First-principles data

La₂AuCu (Pmn2₁), (100) surface plane, slab thickness = 9.3 Å | DFT (PBEsol) | surface energy 1.03 J/m2
Ti₃CuAl₂ (P2/m), (001) surface plane, slab thickness = 6.8 Å | r2SCAN meta-GGA | surface energy 1.89 J/m2